{"compound": "Ag2CuAsO4", "space_group": "P1, no. 1", "system": "Cd atom occupying a Cu lattice site, 20% Cd", "method": "r2SCAN", "computed largest gap near EF [eV]": 0.216, "computed energy separation between the highest filled and lowest empty states [eV]": 0.000}